Simulation summary

conversion of adsorbed CCHCCH2O and adsorbed oxygen into adsorbed CCHCCHO and adsorbed OH on Ru(10-11) by harmonic transition-state theory on r2SCAN+rVV10//rev-vdW-DF2 (remark: the same calculation in rev-vdW-DF2 missed its lab check on barriers) -> log10 of the forward reaction rate per site in s⁻¹ at unit coverages and 200 °C -2.7, log10 of the forward reaction rate per site in s⁻¹ at unit coverages and 300 °C 0.1, log10 of the forward reaction rate per site in s⁻¹ at unit coverages and 400 °C 2.1, log10 kb (s⁻¹ per site, unit coverages) at 300 °C 0.3
*Ir(CH2CHCH2)2 → *Ir(CH2CHCH2)(CH2CHCH) + *H over Ir(111) by harmonic transition-state theory on rev-vdW-DF2 (remark: this method missed its lab check on barriers; the barrier may be far too high, as the path may not begin at the reactant's lowest pose) -> log10 of the forward rate constant in s⁻¹ at 200 °C 7.1, log10 of the forward rate constant in s⁻¹ at 300 °C 8.2, log10 of the forward rate constant in s⁻¹ at 400 °C 8.9, log10 kb (s⁻¹ per site, unit coverages) at 300 °C 4.3
the reaction AlHF2* → AlHF* + F* on Mo(110) by harmonic transition-state theory on r2SCAN+rVV10//rev-vdW-DF2 (remark: the same calculation in rev-vdW-DF2 missed its lab check on barriers; a bond is so stretched that an adsorbate may be little more than its pieces) -> log10 of the forward rate constant in s⁻¹ at 200 °C 7.0, log10 of the forward rate constant in s⁻¹ at 300 °C 8.1, log10 of the forward rate constant in s⁻¹ at 400 °C 8.9
conversion of adsorbed CCHCHCHC and adsorbed oxygen into adsorbed CCHCHCC and adsorbed OH on Rh(211) by harmonic transition-state theory on RPBE//rev-vdW-DF2 -> log10 of the forward reaction rate per site in s⁻¹ at unit coverages and 200 °C -5.1, log10 of the forward reaction rate per site in s⁻¹ at unit coverages and 300 °C -2.0, log10 of the forward reaction rate per site in s⁻¹ at unit coverages and 400 °C 0.3, log10 kb (s⁻¹ per site, unit coverages) at 300 °C 0.7
the reaction MoCl2* + H* → MoCl* + HCl* on Mo/Si-terminated tetragonal MoSi2(110) by harmonic transition-state theory on optB88-vdW//rev-vdW-DF2 (remark: the same calculation in rev-vdW-DF2 missed its lab check on barriers) -> log10 of the forward reaction rate per site in s⁻¹ at unit coverages and 200 °C -5.6, log10 of the forward reaction rate per site in s⁻¹ at unit coverages and 300 °C -2.3, log10 of the forward reaction rate per site in s⁻¹ at unit coverages and 400 °C 0.0, log10 kb (s⁻¹ per site, unit coverages) at 300 °C 12.7
Ta(NH)F4* + H* → Ta(NH)F3* + HF* on the N-terminated ε-TaN(10-11) surface by harmonic transition-state theory on r2SCAN+rVV10//rev-vdW-DF2 (remark: the same calculation in rev-vdW-DF2 missed its lab check on barriers; only an estimate, as no saddle converged; a reactant or product has no intact minimum) -> log10 of the forward reaction rate per site in s⁻¹ at unit coverages and 200 °C -15.3, log10 of the forward reaction rate per site in s⁻¹ at unit coverages and 300 °C -10.2, log10 of the forward reaction rate per site in s⁻¹ at unit coverages and 400 °C -6.5
the reaction NiI* → Ni* + I* on Ni/Si-terminated NiSi(111) by harmonic transition-state theory on optB88-vdW//rev-vdW-DF2 (remark: the same calculation in rev-vdW-DF2 missed its lab check on barriers) -> log10 of the forward rate constant in s⁻¹ at 200 °C 7.7, log10 of the forward rate constant in s⁻¹ at 300 °C 8.5, log10 of the forward rate constant in s⁻¹ at 400 °C 9.0, log10 kb (s⁻¹ per site, unit coverages) at 300 °C 9.3
dissociation of adsorbed CH3CCH into CH3CC* and H* on Si-terminated CoSi2(111) by harmonic transition-state theory on r2SCAN+rVV10//rev-vdW-DF2 (remark: the same calculation in rev-vdW-DF2 missed its lab check on barriers; a much lower path may exist) -> log10 of the forward rate constant in s⁻¹ at 200 °C -3.3, log10 of the forward rate constant in s⁻¹ at 300 °C -0.3, log10 of the forward rate constant in s⁻¹ at 400 °C 1.7, log10 kb (s⁻¹ per site, unit coverages) at 300 °C 5.0, log10 of the fraction of gas-phase collisions with the surface that lead to reaction at 300 °C 0.0
conversion of adsorbed Al(CH3)2ClF and adsorbed TaF4 into adsorbed Ta(CH3)F4 and adsorbed Al(CH3)ClF on Al-terminated Al3Ta(110) by harmonic transition-state theory on r2SCAN+rVV10//rev-vdW-DF2 (remark: the same calculation in rev-vdW-DF2 missed its lab check on barriers; the saddle is only one stage's, and another may be higher; the barrier may be too low, as DFT didn't follow the whole path; DFT didn't follow the whole path) -> log10 of the forward reaction rate per site in s⁻¹ at unit coverages and 200 °C 2.2, log10 of the forward reaction rate per site in s⁻¹ at unit coverages and 300 °C 3.7, log10 of the forward reaction rate per site in s⁻¹ at unit coverages and 400 °C 4.8, log10 kb (s⁻¹ per site, unit coverages) at 300 °C 2.3
reaction Ti(N(CH3)2)(Cp)* → Ti(N(CH3)2)* + (Cp)* on Si-terminated C54-TiSi2(111) by harmonic transition-state theory on r2SCAN+rVV10//rev-vdW-DF2 (remark: the same calculation in rev-vdW-DF2 missed its lab check on barriers; no saddle, and the path may rise further) -> log10 of the forward rate constant in s⁻¹ at 200 °C -6.9, log10 of the forward rate constant in s⁻¹ at 300 °C -3.3, log10 of the forward rate constant in s⁻¹ at 400 °C -0.8
SiF3I* → SiF3* + I* step on the Ni-terminated δ-Ni2Si(100) slab (axes b < a < c) by harmonic transition-state theory on r2SCAN+rVV10//rev-vdW-DF2 (remark: the same calculation in rev-vdW-DF2 missed its lab check on barriers; DFT didn't follow the whole path) -> log10 of the forward rate constant in s⁻¹ at 200 °C 9.4, log10 of the forward rate constant in s⁻¹ at 300 °C 9.9, log10 of the forward rate constant in s⁻¹ at 400 °C 10.3, log10 kb (s⁻¹ per site, unit coverages) at 300 °C -4.1, log10 of the fraction of gas-phase collisions with the surface that lead to reaction at 300 °C 0.0
elementary step Ir(PF3)3* → Ir(PF3)2* + PF3* on IrAl(110) with mixed Al/Ir termination by harmonic transition-state theory on rev-vdW-DF2 (remark: this method missed its lab check on barriers; a lower path, on which other bonds change too, may exist) -> log10 of the forward rate constant in s⁻¹ at 200 °C 6.2, log10 of the forward rate constant in s⁻¹ at 300 °C 7.5, log10 of the forward rate constant in s⁻¹ at 400 °C 8.5, log10 kb (s⁻¹ per site, unit coverages) at 300 °C -1.1
reaction Al(CH3CH(CH3)O)(N(CH3)2)* → Al(N(CH3)2)* + CH3CH(CH3)O* on Al-terminated γ-TiAl(110) by harmonic transition-state theory on r2SCAN+rVV10//rev-vdW-DF2 (remark: the same calculation in rev-vdW-DF2 missed its lab check on barriers; the slab's lower magnetic state isn't used) -> log10 of the forward rate constant in s⁻¹ at 200 °C 3.4, log10 of the forward rate constant in s⁻¹ at 300 °C 5.2, log10 of the forward rate constant in s⁻¹ at 400 °C 6.4, log10 kb (s⁻¹ per site, unit coverages) at 300 °C 10.2
the reaction Al(CH3CH(CH2)CH3)2(iPr-amd)* → Al(CH3CH(CH2)CH3)2* + iPr-amd* on Al/Co-terminated CoAl(110), iPr-amd: N,N'-diisopropylacetamidinate by harmonic transition-state theory on RPBE//rev-vdW-DF2 (remark: the reactant is unbound in this method, so this means little) -> log10 of the forward rate constant in s⁻¹ at 200 °C 12.6, log10 of the forward rate constant in s⁻¹ at 300 °C 12.7, log10 of the forward rate constant in s⁻¹ at 400 °C 12.9
reaction Ru(acac)2(CO)* → Ru(acac)2* + CO* on Ru/Si-terminated CsCl-type RuSi(110), acac: acetylacetonate by harmonic transition-state theory on RPBE//rev-vdW-DF2 -> log10 of the forward rate constant in s⁻¹ at 200 °C 1.0, log10 of the forward rate constant in s⁻¹ at 300 °C 3.2, log10 of the forward rate constant in s⁻¹ at 400 °C 4.8, log10 kb (s⁻¹ per site, unit coverages) at 300 °C 3.5
the reaction Mo((CH3)3CN)(N(CH3)2)* → Mo((CH3)3CN)* + N(CH3)2* on Mo/N-terminated β-Mo2N(001) by harmonic transition-state theory on r2SCAN+rVV10//rev-vdW-DF2 (remark: the same calculation in rev-vdW-DF2 missed its lab check on barriers; the program warned about an electronic state) -> log10 of the forward rate constant in s⁻¹ at 200 °C -1.0, log10 of the forward rate constant in s⁻¹ at 300 °C 1.4, log10 of the forward rate constant in s⁻¹ at 400 °C 3.1, log10 kb (s⁻¹ per site, unit coverages) at 300 °C 11.9